DFT results

- triclinic Sb₂SeTe₂ [P1], neutral Te-on-Sb antisite (Te_{Sb}) (site 1 of 4), 30-atom cell, μi = μi(pure element): MACE-MPA-0+D3(BJ) (machine-learned potential) defect formation enthalpy ΔHf 0.71 eV
- chalcopyrite lithium indium ditelluride [I4̄2d], neutral Li self-interstitial (Liᵢ), 32-atom cell, μi = μi(pure element): r²SCAN defect formation enthalpy ΔHf -0.17 eV
- HfGeTe4 [Cmc21], neutral Te vacancy (site 2 of 4), 36-atom cell, from the pure elements: MACE-MPA-0+D3(BJ) (machine-learned potential) defect formation enthalpy ΔHf 0.86 eV
- monoclinic Ga₇PAs₄Sb₂ [Cm], neutral As-on-Ga antisite (As_{Ga}) (site 5 of 7), 42-atom cell, μi = μi(pure element): PBEsol defect formation enthalpy ΔHf 1.97 eV
- monoclinic Sb₆SSe₄Te₄ [Cm], neutral Sb vacancy (V_{Sb}) (site 1 of 4), 30-atom cell, μi = μi(pure element): r2SCAN+D3(BJ) defect formation enthalpy ΔHf 1.38 eV
- phi-AgIn2 [I4/mcm], neutral N interstitial, 24-atom cell, Ag-rich: r²SCAN (remark: doubtful: it includes the strain energy of another functional's geometry) defect formation enthalpy ΔHf 1.27 eV
- fcc cobalt metal, neutral Co self-interstitial (Coᵢ), 27-atom cell, μi = μi(pure element): PBEsol defect formation enthalpy ΔHf 5.27 eV
- Na3Cr3GeO8 [P2/m], neutral Cr vacancy (site 2 of 2), 30-atom cell, from the pure elements: PBEsol defect formation enthalpy ΔHf 3.84 eV